La2Rh4Zn3 (Cmce) by r2SCAN meta-GGA => permittivity at 633 nm (ε1) 1.1, permittivity at 633 nm (ε2) 23
orthorhombic LaNb2N4 (Cmcm) by r2SCAN meta-GGA => interband ε2 (0.5 eV) 1.0, interband ε2 (0.75 eV) 1.9, interband ε2 (1 eV) 3.6, interband ε2 (1.25 eV) 6.0, interband ε2 (1.5 eV) 8.8, interband ε2 (2 eV) 9.7